Simulation summary

* face-centered cubic Co (1 1 1) surface, 8.1 Å thick film: DFT-PBE density of electronic states g(E) within roughly 0.2 eV on either side of the Fermi level 0.812 states/eV per atom, spin polarization P close to the Fermi level -62.09 %, largest local magnetic moment (spin contribution) 1.788 μ_B
* trigonal In<sub>2</sub>AlP<sub>2</sub>As (11-20) surface (P3m1), 6.2 Å thick film: HSE06@PBE calculated minimum direct energy gap 1.398 eV
* orthorhombic Nb<sub>3</sub>WSi<sub>8</sub> (Immm), point defect Va<sub>Si</sub><sup>×</sup> (site 3 of 3), calculated in a cell of 36 atoms: DFT (LDA) density of electronic states g(E) within roughly 0.4 eV on either side of the Fermi level 0.386 states/eV per atom
* monoclinic Mg<sub>3</sub>ZnO<sub>4</sub> (0 1 0) surface (C2/m), 6.0 Å thick film: RPBE electron affinity (EA) 3.03 eV
* monoclinic Be<sub>2</sub>Zn<sub>6</sub>S<sub>6</sub>TeSe (Pm), point defect P<sub>S</sub> (site 4 of 6), substituted fraction x = 1/12: DFT-PBE (remark: doubtful: it includes the strain energy of another functional's geometry) substitution energy 1.72 eV
* orthorhombic TiTaGe<sub>2</sub> (0 1 0) surface (Amm2), 6.0 Å thick film: PET-OMat-S (machine-learned potential) (remark: doubtful) surface energy σ 1.40 J/m^2
* lautite (CuAsS), point defect Se<sub>S</sub>, substituted fraction x = 1/8: DFT-r2SCAN density of electronic states g(E) within roughly 0.4 eV on either side of the Fermi level 0.075 states/eV per atom
* tetragonal Al<sub>3</sub>In (1 0 0) surface (I4/mmm), 6.3 Å thick film: DFT-PBEsol density of electronic states g(E) within roughly 0.2 eV on either side of the Fermi level 0.436 states/eV per atom
* GaAl2P2N (Imm2), (100) surface, 9.0 Å film: AM05 VBM depth below vacuum 5.01 eV
* Sn3Ge2C3 (Cmm2): DFT-PBEsol average Ge nearest-neighbor distance 2.467 Å
* ZrHfN2 (P4/mmm), (110) surface, 6.8 Å film: DFT-PBEsol surface energy σ 1.64 J/m^2
* AuBe5-type HfNi<sub>5</sub>, point defect C<sub>i</sub><sup>×</sup>, supercell size: 24 atoms, chemical potential limit: Ni-rich: PET-OMat-S (machine-learned potential) E<sub>form</sub> 1.10 eV
* monoclinic SnSiO<sub>4</sub> (C2): DFT-r2SCAN calculated band gap 3.11 eV
* trigonal Si<sub>6</sub>GeSn<sub>5</sub> (P3m1), point defect Mg<sub>Sn</sub> (site 5 of 5), substituted fraction x = 1/15: DFT-PBE (remark: doubtful) total magnetic moment per cell 0.453 μ_B, largest local magnetic moment (spin contribution) 0.031 μ_B
* rhombohedral KRbSn<sub>2</sub>O<sub>3</sub> (R-3m), point defect Va<sub>Sn</sub><sup>×</sup>, vs. pure elements, 28 atoms/cell: DFT-PBEsol E<sub>form</sub> 4.38 eV
* Pt2Mo-type VNi<sub>2</sub> (0 1 0) surface (Immm), 8.9 Å thick film: MEAM (force field) surface energy σ 2.54 J/m^2
* GaN, point defect Si<sub>N</sub>, substituted fraction x = 1/18: DFT-PBE lattice parameter a 3.258 Å, c-axis length 5.352 Å, average distance from the impurity site to the 4 nearest atoms 2.265 Å, change in cell volume per atom 4.322 %
* HfC (I4/mmm), N substituting for C, under +1% of biaxial strain in the (001) plane, 12.5% N: DFT-PBEsol density of electronic states g(E) within roughly 0.4 eV on either side of the Fermi level 0.152 states/eV per atom
* rhombohedral SnSi<sub>3</sub> (R3m), point defect Co<sub>Si</sub> (next to 3 Si and 1 Sn), substituted fraction x = 1/21: DFT-PBEsol lattice parameter a 4.006 Å, c-axis length 19.68 Å, average distance from the impurity site to the 4 nearest atoms 2.282 Å, change in cell volume per atom -2.231 %
* tetragonal Fe<sub>2</sub>ZnGe (P4/mmm): DFT-PBE lattice parameter a 2.903 Å, c-axis length 5.769 Å, ρ<sub>calc</sub> 8.529 g/cm^3, average nearest-neighbor distance 2.480 Å, mean separation ⟨d⟩ between iron and its 14 closest neighbors 2.676 Å
* orthorhombic VWC (1 0 0) surface (Pmn2<sub>1</sub>), 5.9 Å thick film: DFT-PBE average nearest-neighbor distance 2.001 Å, distance between the top and bottom atomic planes of the slab 4.664 Å, shortest interatomic distance d<sub>min</sub> 1.915 Å
* hexagonal LiMg<sub>5</sub> (P-62m): DFT-r2SCAN calculated band gap 0.00 eV
* IrO2, (100) film, about 11 Å thick, with Se for the outermost O: DFT-PBE average nearest-neighbor distance 2.022 Å, thickness d from the bottommost to the topmost atom 12.23 Å, distance from a substituent to the closest unsubstituted atom of the slab 2.312 Å
* trigonal CdZnS<sub>2</sub> (11-20) surface (P3m1), 5.9 Å thick film: PBE+D3(BJ) electron affinity (EA) 3.73 eV
* hcp Tc (10-10) surface, 7.1 Å thick film: vdW-DF work function 4.12 eV [experiment: Tc (P63/mmc): work function = 4.88 eV (polycrystal)]
* KNbO3 (Amm2), neutral K vacancy, 30-atom cell: DFT-PBE (remark: doubtful) total magnetic moment per cell 0.308 μ_B, largest local magnetic moment (spin contribution) 0.029 μ_B
* tetragonal Ba<sub>2</sub>CaMoO<sub>6</sub> (I4/m), point defect Mo<sub>i</sub><sup>×</sup>, calculated in a cell of 30 atoms: DFT-r2SCAN largest host-atom relaxation distance 0.827 Å
* tetragonal TiRuIrAl (P4mm): DFT-r2SCAN C33 446.7 GPa, C44 124.3 GPa, Poisson's ratio ν<sub>H</sub> in the Hill approximation 0.287, longitudinal wave speed c<sub>L</sub> in a polycrystal 6.032 km s⁻¹, v<sub>t</sub> (polycrystal) 3.299 km s⁻¹, Debye temperature (elastic) 454.7 K
* orthorhombic ZrTiW<sub>2</sub>N<sub>2</sub> (0 1 0) surface (Amm2), 7.0 Å thick film: DFT-r2SCAN (remark: doubtful: the cell's symmetry or starting geometry may have kept it from a lower structure) density of electronic states g(E) within roughly 0.2 eV on either side of the Fermi level 0.928 states/eV per atom
* VWN2 (Imm2), (100) surface, 9.8 Å film: BLYP work function 4.22 eV
* trigonal Ag<sub>5</sub>Pb<sub>2</sub>O<sub>6</sub> (P-31m), point defect N<sub>i</sub><sup>×</sup>, vs. pure elements, 26 atoms/cell: DFT-r2SCAN E<sub>form</sub> 3.09 eV
* trigonal WMo<sub>3</sub>S<sub>6</sub>Se<sub>2</sub> (P3m1): DFT (LDA) calculated largest gap near E<sub>F</sub> 0.366 eV, calculated gap between the highest occupied and lowest unoccupied levels 0.366 eV